First-principles data

## non-crystalline Al2O3 layer over a non-crystalline InGaZn4O7 underlayer, O atom (bonded to 3 In at 2.06 to 2.33 Å; 2.1 Å from the defect's centre; 2.5 Å into the amorphous InGaZn4O7 from the interface) at an O vacancy (charge +2; 1.4 Å into the amorphous InGaZn4O7 from the interface) in a stack
HSE06 ΔSCF results
remark: atoms' shifts narrowly missed their lab check; one small model of the interface
O 1s core-electron binding energy shift (ΔCEBE), zeroed at the interior average of the amorphous InGaZn4O7 film without the defect: 0.32 eV

## α-Al2O3 (R-3c), F on O's site next to Zr on Al's site, charge -2, atom: F with 2 Al at 1.81 to 1.93 Å, 5 O at 2.17 to 2.36 Å and 1 Zr at 2.20 Å, part of the defect
HSE06 ΔSCF on r2SCAN geometries results
remark: such values missed their lab check, which had only other elements
F 1s core-level binding energy shift relative to substitutional F on the O site in charge state +1: -4.34 eV

## reaction Ni(Me-amd)2(g) + 15/2 O2(g) → Ni(s) + 4 CO2(g) + 4 HCN(g) + 7 H2O(g), Me-amd: N,N'-dimethylacetamidinate
ωB97M-V with measured sublimation enthalpies results
remark: this method missed its lab check
change in enthalpy on reaction, ΔH, at 298 K: -28.96 eV

## amorphous gallium-zinc oxide (5:1 Ga:Zn), O atom (bonded to 3 Ga and 1 Zn; 2.90 Å from the defect) at an O vacancy holding two H (charge +2; as one H on metal and a hydroxyl; the missing O was bonded to 3 Ga; nearest metals Ga at 1.9 Å, Ga at 2.0 Å, Ga at 2.1 Å, Zn at 3.0 Å and Ga at 3.1 Å)
DFT (r2SCAN) results
remark: not checked against measurements; a learned potential made the glass; without the cell's charged background, about 0.2 eV higher per unit of positive charge; with the core hole its sign may differ
initial-state oxygen 1s core-electron binding energy minus its mean value in the film without defects: 0.98 eV
initial-state O 1s core-level shift (CLS) from the same atom's binding energy in the pristine structure: 0.25 eV

## clean monoclinic HfO2(001) surface, etch step CH2F2(g) → CH2F (on 1 Hf and 1 O) + F (on 2 Hf), with the surface's Hf-O parted (CH2F2 breaking its C-F bond), cell area 1.06 nm²
HSE06-D3(BJ)//r2SCAN+rVV10 results
remark: not checked against measurements; the surface is metastable, as it has a lower form
Ea from the adsorbed state: 1.23 eV
ΔETS (relative to the separated reactants): 0.57 eV
reverse barrier: 3.90 eV

## Si2CN4 (Aea2), Er on C's site, with the pure elements as reservoirs
r2SCAN with HSE06 band edges results
remark: not converged with the cell's size; the guest's 4f shell is frozen; not checked against measurements
defect formation energy at mid-gap: 0.58 eV
lowest-formation-energy charge state at midgap: -1 e

## boron ingress at the (110) face of tungsten, B areal density 1.8 nm⁻², from the energetically preferred site in the top 2.15 Å to that 2.15–4.3 Å below the surface
rev-vdW-DF2 results
remark: not checked against measurements
energy barrier for the entire pathway, neglecting zero-point vibrational energy: 2.60 eV
zero-point energy correction to the barrier: -0.03 eV
prefactor of the rate constant at 300 °C: 8.6e+12 s⁻¹

## adsorbed H2O on the iridium (111) surface already bearing 1.9 methylcyclopentadienyl groups per square nanometer, A = 1.61 nm²
r2SCAN+rVV10//rev-vdW-DF2 results
remark: the same calculation in rev-vdW-DF2 missed its lab check on clean surfaces
Ead (negative = bound): -0.50 eV

## process S(O)2(OH)(OOH) + SiH2(OH)(SbH2) → H2SO4 + SiH2(OH)(OSbH2) in the aqueous phase, 1 M undissociated species in pure water, implicit solvent only
DLPNO-CCSD(T)/CBS//B3LYP-D4 plus ωB97M-V/SMD solvation results
remark: checked against only a few measurements
ΔrG(25 °C): -452.5 kJ/mol

## 4H-SiC, Al_C, 4H, Al_C(h) in an off-center, vacancy–interstitial-complex-like geometry, charge +4, 1 unpaired electron
DFT (r2SCAN) results
remark: rough, as its electronic state depends on the k-points
aluminum–carbon separation (3 closest C atoms neighbouring Al or its initial position): 2.00 Å
Al–C bond-stretching force constant k (3 closest C among the neighbours of Al and of its original site): 7.5 eV/Å²
aluminum–silicon separation (2 closest Si atoms neighbouring Al or its initial position): 2.30 Å
Al–Si bond-stretching force constant k (2 closest Si among the neighbours of Al and of its original site): 9.9 eV/Å²
interatomic distance from Al to its 3rd nearest Si among the neighbours of Al and of its original site: 2.36 Å
radial force constant for the 3rd shortest Al–Si contact (counting Si atoms neighbouring Al or its unrelaxed site): 8.1 eV/Å²

## single copper adatom at an A-type step, with its square microfacet, on Zr(0001)
RPBE results
remark: the same calculation in r2SCAN+rVV10 missed its lab check on barriers; the program warned about an electronic state; the slab's magnetism may be an artefact
activation energy for adatom hopping on the upper terrace: 0.097 eV
downhill hopping barrier across the step, from the upper edge: 0.526 eV
Ehrlich–Schwoebel barrier for hopping (step-descent saddle energy minus terrace saddle energy): 0.540 eV
step-descent barrier by exchange, from the upper step edge: 0.427 eV
EES (exchange), descent saddle relative to terrace saddle: 0.441 eV

## Co diffusion along the Σ19 (331)[1-10] symmetric tilt grain boundary in fcc Cu
RPBE results
remark: the same calculation in r2SCAN missed its lab check
ΔE_sub of Co relative to the most stable Co state there: 0.00 eV
relative energy of the substitutional Co–vacancy pair on Cu sites, referenced to the most stable Co state there: 0.73 eV
relative stability of the Co interstitial/interstitialcy (energy above the lowest-energy Co state there): 0.71 eV

## clean GaP(110), reaction Bi(CH3)3(g) → Bi(CH3)2* + CH3* (dissociative adsorption; Bi(CH3)2 goes to the P atom and CH3 to the Ga atom) at two bonded surface atoms (bare Ga and bare P), 1.25 nm² cell
r2SCAN+rVV10 results
remark: charges from the smooth valence density
effective Bader charge at the TS geometry of the P atom taking part in the reaction: -0.89 e
effective Bader charge at the TS geometry of the Ga atom taking part in the reaction: 0.94 e
effective Bader charge at the TS geometry of the Bi atom taking part in the reaction: 1.16 e
effective Bader charge at the TS geometry of the C atom taking part in the reaction: -0.42 e

## hydroxylated rutile SnO2(110), with 4.7 terminal OH and 4.7 bridging OH per nm², reaction O-Ga(NMe2)2* + H2O → O-Ga(NMe2)(OH)* + HNMe2 (co-reactant's ligand exchange; following O-H* + Ga(NMe2)3 → O-Ga(NMe2)2* + HNMe2; the grafted Ga is bonded to one O and one OH of the surface), 1.29 nm² cell
rev-vdW-DF2//r2SCAN+rVV10 results
remark: r2SCAN+rVV10 missed its lab check on barriers; a barrierless path may exist; a structure isn't fully relaxed; charge probably enters the slab's conduction band, so it's sensitive to the k-mesh and method; sensitive to the slab's thickness; the reference surface relaxed to a lower form; the starting surface has a lower form; the surface rearranged as it relaxed
Ea from the adsorbed state: 0.37 eV

## rhombohedral Bi2Se3, P_i
hybrid DFT (HSE06) results
remark: a lower state may be missing; spin-orbit coupling matters here, and is left out; a charge may not be stable; this method missed its lab check
(3+/-) charge transition level above the VBM: 0.75 eV
(3+/-) charge transition level below the CBM: 0.09 eV

## C diffusion along the coincidence interface of Cu(111) with two sheets of 2H-MoS2, 19:12 surface unit cells, twist angle 6.6°, in-plane strain in MoS2 of -0.2% and -0.2%
RPBE+D4 results
remark: the same calculation in r2SCAN missed its lab check; an idealized interface
segregation energy, E_seg, with respect to the most stable bulk site in Cu (negative for attraction): -0.21 eV

## W_2 cluster supported on a WS2 monolayer, lowest-energy isomer identified, without surface reaction
HSE06+D3(BJ)//r2SCAN+rVV10 results
remark: the same calculation in r2SCAN+rVV10 missed its lab check; the intact adatom is only metastable; rests on an intact structure that is metastable against reacting with the surface
island binding energy per atom with respect to well-separated adatoms (> 0 if bound): 1.37 eV
detachment energy of one atom to an isolated adatom: 2.75 eV

## solid Mg(C6H8B)2 (C6H8B has SMILES CB1C=C[CH-]C=C1), molecular crystal in the P21/c structure, primitive cell of 2 formula units
rev-vdW-DF2 results
remark: this method missed its lab check on differences between like compounds; this functional's sublimation energies depend on the pseudopotentials
electronic sublimation energy (no vibrational corrections): 99.3 kJ/mol
subl. enthalpy (298 K): 93.5 kJ/mol
cohesive energy of the crystal relative to unrelaxed molecules: 101.0 kJ/mol
single-molecule energy change on optimisation in vacuo from the solid-state geometry: -1.8 kJ/mol

## B-Nb2O5 (C2/c), Ar_i
DD-RSH-CAM results
remark: a lower state may be missing; the carriers may be the host's own; the guest may have taken a host atom's site; this method missed its lab check
(4+/3+) charge transition level above the VBM: 1.04 eV
(4+/3+) charge transition level below the CBM: 3.78 eV
(3+/0) charge transition level above the VBM: 2.50 eV
(3+/0) charge transition level below the CBM: 2.32 eV

## zinc-blende GaAs (F-43m), C_As-V_As complex, charge -1, spin 1/2, about C1 symmetry, nucleus: Ga with 4 As at 2.45 to 2.48 Å, 4.09 Å from the atom with the most spin
PBEsol on HSE06 geometries results
remark: this charge is never the stable one
spin density integrated over the atom's Voronoi cell: 0.029 electrons

## clean In2O3(111) (bixbyite, space group Ia-3), O atom (in CHO2; bonded to C, and to In of the surface; one of 2 alike) of reacted HCOOH (split into CHO2 (on In) and H (on O)), 0.56 nm⁻² coverage
PBEsol ΔSCF on r2SCAN+rVV10 geometries results
remark: not checked against measurements; other products may be lower
EB(O 1s) − EB(O 1s, O bonded to C in HCOOH gas): -1.65 eV

## orthorhombic Hf0.5Zr0.5O2(100) on amorphous SiO2, O vacancy with added Cl (charge +3; 0.5 Å into the amorphous SiO2 from the interface; nearest its centre are Cl at 0.0 Å, O at 1.7 Å and O at 2.4 Å) in a stack
PBEsol on HSE06 geometries results
remark: atoms' shifts narrowly missed their lab check; one small model of the interface; the alloy is an ordered stand-in
defect-induced ΔEB(O 1s) (initial state, one atom 3.5 Å from the defect center, 3rd highest of 4 distinct values there): 0.69 eV
defect-induced O 1s XPS binding energy shift in the initial-state approximation for an atom located 3.5 Å from the center of the defect, ranked 2nd of the 4 types there in descending order of value: 0.86 eV
initial-state ΔBE(O 1s) due to the defect (single atom, highest ΔBE of 4 site types 3.5 Å from defect center): 1.11 eV

## AlAs (F-43m), under a constant hydrostatic pressure of 4 GPa, in tension along [100], other stresses relaxed, stress and strain counted from the hydrostatic state
DFT (r2SCAN) results
remark: not checked against measurements; approximate; only a few wavevectors were tested
true stress at the onset of the first instability (elastic): 26.8 GPa
nominal tensile strain at the onset of instability: 25.7 %

## amorphous In-Ga oxide (In:Ga = 1:2), O atom (bonded to 1 In and 3 Ga; 3.93 Å from the defect) at an O vacancy with one H 3.6 Å away (charge -1; as H on metal; the missing O was bonded to 1 In and 2 Ga; the metals nearest to the vacant site are In at 1.5 Å, Ga at 1.7 Å, In at 2.5 Å, Ga at 3.0 Å and Ga at 3.3 Å)
DFT (r2SCAN) results
remark: such values missed their lab check; a learned potential made the glass; metals trap two of the electrons, and in HSE06 such forms are almost never as stable as charge +1
C_Q(¹⁷O): 2.78 MHz
quadrupolar asymmetry parameter ηQ: 0.05